crystal & symmetry & method & remark & energy of mixing from LaSe2 and YSe2 in the C2/m structure [meV/atom] \\
\hline
LaY$_{3}$Se$_{8}$ & Cm & DFT-PBEsol & doubtful: the cell and its end members may not have kept one structure & 13.53 \\